Simulation summary

formula, case, theory, remark, shortest Ta_ads–Ta_surf distance [Å], nearest-neighbour Br_ads–Ta_surf distance [Å], longest tantalum-bromine bond length in the adsorbate [Å]
TaBr5 on the Al-terminated (110) surface of Al3Ta precovered with 17.9 Ta/nm², 1.4 nm² cell, rev-vdW-DF2, an adsorbed state may be short-lived; it may split as it lands, 2.76, 2.58, 2.79